Computed values

PBEsol run on 2H-SiC (P63mc), started as wurtzite finished: energy relative to the P3m1 structure = 2.96 meV/atom